Computed values

- SnSr₃Li₄GeN₆ (space group Cm, No. 8): AM05 (remark: doubtful: it includes the strain energy of another functional's geometry) enthalpy of mixing ΔH_mix from the C2/m end members Li₄Sr₃Ge₂N₆ and Li₄Sr₃Sn₂N₆ 5.079 meV atom⁻¹